a-InGaZnO4 (cooling rate 3 K/ps), O atom (neighbours Zn at 1.95 Å (which has 4 O), Ga at 2.03 Å (5 O), In at 2.15 Å (3 O), In at 2.15 Å (6 O); 3.32 Å from the defect) at an O vacancy (charge +1; the missing O was bonded to 1 In, 1 Ga and 2 Zn; nearest metals In at 1.7 Å, Ga at 2.0 Å, Zn at 2.3 Å, Zn at 2.6 Å and Ga at 3.5 Å) by HSE06 on r²SCAN geometries (remark: not checked against measurements; a learned potential made the glass; this form is never the stable one in HSE06) -> ¹⁷O isotropic hfcc -21.3 MHz, ¹⁷O HFC tensor principal value of least magnitude -12.3 MHz, ¹⁷O hyperfine coupling Ayy (intermediate-magnitude principal value) -12.3 MHz, ¹⁷O hyperfine tensor eigenvalue of greatest magnitude -39.3 MHz